DFT results

Calculations on ordered Hg0.5Zn0.5Te in R3m with PBEsol+D3(BJ) yield a computed band-gap energy of 0.00 eV.

Calculations on V2SSe2 in P-3m1 (at 0.5 GPa) with PBE+D3(BJ) yield a computed band-gap energy of 0.00 eV.

With DFT-r2SCAN, we obtain for Li5SbO in F-43m a computed band-gap energy of 1.29 eV.

Calculations on Cs2 Hg1 Se1 in Fm-3m (on the lattice of Cs2HgTe) with DFT-HSE06 yield a computed band-gap energy of 2.21 eV.

Calculations on Ge1 O7 Sc2 Si1 in Cm (at 12 GPa) with revTPSS yield a computed band-gap energy of 5.00 eV.

Calculations on O6 Pb2 Sn1 Zr1 in Fmm2 with HSE06@PBE yield a computed band-gap energy of 3.43 eV.

With DFT-PBEsol, we obtain for Cu3 Se2 in P-421m (+1.5% biaxial strain in the (001) plane) a computed band-gap energy of 0.00 eV.

With DFT-r2SCAN, we obtain for As2 Cu1 Ni1 Sr1 in I-4m2 (+2.25% biaxial strain in the (110) plane) a computed band-gap energy of 0.00 eV.

With DFT-r2SCAN, we obtain for HfSnS4 in P3m1 a computed band-gap energy of 1.50 eV.

With DFT (LDA), we obtain for Ag1 Li3 in Fm-3m (+1.6% biaxial strain in the (001) plane) a computed band-gap energy of 0.00 eV.

Calculations on Hf1 Ni1 Si2 in Pmn21 (+2.25% biaxial strain in the (001) plane) with DFT (LDA) yield a computed band-gap energy of 0.00 eV.

With DFT-r2SCAN, we obtain for Mg3SSe2 in P-3m1 a computed band-gap energy of 2.55 eV.

With HSE06@PBE, we obtain for In2GaAlN4 in Cm (-2% uniaxial strain along [100]) a computed band-gap energy of 1.76 eV.

Calculations on ZnN2H4Se in P21 with HSE06@PBE yield a computed band-gap energy of 3.62 eV.

With DFT-PBE, we obtain for Co1 Ge1 W1 in P-62m (on the lattice of WPdGe) a computed band-gap energy of 0.00 eV.

Calculations on ordered Ge0.25Si0.75 in Cm (-3% biaxial strain in the (001) plane, other dimensions held) with AM05 yield a computed band-gap energy of 0.21 eV.

Calculations on Mg2CdCaSe4 in Cm (+2% biaxial strain in the (001) plane) with PBE+D3(BJ) yield a computed band-gap energy of 1.86 eV.

With HSE06@PBE, we obtain for ordered Mg0.5Zn0.5O in P3m1 (P3m1 order with 25% unlike pairs) a computed band-gap energy of 3.42 eV. When Mg0.5Zn0.5O (alloy) is measured, the band gap is 4.5 eV (film).

With DFT-r2SCAN, we obtain for dicalcium plumbide in Fm-3m a computed band-gap energy of 0.90 eV. As measured, Ca2Pb (phase not stated) has a band gap of 0.46 eV (298 K, from conductivity slope or optical absorption edge, not stated which).

With DFT-PBE, we obtain for Pt2 S3 Tl1 in P-3m1 (+1.5% biaxial strain in the (0001) plane, other dimensions held) a computed band-gap energy of 0.99 eV.

Calculations on ordered Sn0.125Si0.875 in Pm (+0.5% biaxial strain in the (001) plane) with RPBE (remark: doubtful: the gap is so narrow that the bands may be crossed or inverted) yield a computed band-gap energy of 0.14 eV.

With vdW-DF-C09, we obtain for Ba1 Nb2 O6 Sn1 in P4/mmm a computed band-gap energy of 0.00 eV.

Calculations on hexagonal cadmium sulfide (+2.4% biaxial strain in the (0001) plane, other dimensions held) with PBE0@PBE yield a computed band-gap energy of 2.69 eV. Experiment gives unstrained CdS (wurtzite, P63mc) a band gap of 2.41 eV (300 K).

With DFT (LDA), we obtain for Ge2 Mg1 O6 Sn3 in P4mm a computed band-gap energy of 1.34 eV.

With HSE03, we obtain for ordered Sc0.5Ga0.5N in P4/mmm (+0.8% uniaxial strain along [110]) a computed band-gap energy of 0.26 eV.

With DFT-PBE, we obtain for Al3 In1 O8 Zn2 in Cm a computed band-gap energy of 2.12 eV.

Calculations on KPdIn in F-43m (at 4.5 GPa) with DFT-PBE yield a computed band-gap energy of 0.00 eV.

With GW (G₀W₀@PBE), we obtain for c-zirconia a computed band-gap energy of 4.89 eV. Measurements on it find a band gap of 5.8 eV (cubic fluorite, indirect).

With HSE06@PBE, we obtain for brownmillerite-type Sr2In2O5 a computed band-gap energy of 2.19 eV.

With optB88-vdW, we obtain for Pb3 S1 Se2 in I4/mmm a computed band-gap energy of 0.56 eV.

Calculations on rocksalt calcium sulfide in Fm-3m (+0.75% biaxial strain in the (001) plane) with DFT-r2SCAN yield a computed band-gap energy of 2.84 eV. Measurements on unstrained CaS (Fm-3m) find a band gap of 4.41 eV.

Calculations on ordered In0.75Ga0.25Se in P3m1 (-3% biaxial strain in the (0001) plane) with HSE06@PBE yield a computed band-gap energy of 1.56 eV.